r²SCAN + T-matrix and Boltzmann transport run on beta-Ga2O3 (C2/m), Be on Ga's site, tetrahedral Ga site, charge +1, no free-carrier scattering, 1e20 defects/cm³ (remark: this method missed its lab check on dopants that give free carriers; the defect's scattering is probably a little low) finished: mean defect-induced phonon scattering rate at 1.5 THz = 8.9 ns⁻¹, mean defect-induced phonon scattering rate at 2 THz = 47 ns⁻¹, mean defect-induced phonon scattering rate at 3 THz = 82 ns⁻¹, mean defect-induced phonon scattering rate at 4 THz = 87 ns⁻¹, mean defect-induced phonon scattering rate at 6 THz = 110 ns⁻¹
PBEsol (partly with r²SCAN force constants) + T-matrix and Boltzmann transport run on ZnInGaO4 (R3m), Mg on Ga's site, ordered model, charge -1, no free-carrier scattering, 1e20 defects/cm³ (remark: the same calculation in r2SCAN missed its lab check on dopants that give free carriers; the defect's scattering is probably a little low; the real, disordered material conducts heat much less well) finished: mean defect-induced phonon scattering rate at 1.5 THz = 0.49 ns⁻¹, mean defect-induced phonon scattering rate at 3 THz = 7.9 ns⁻¹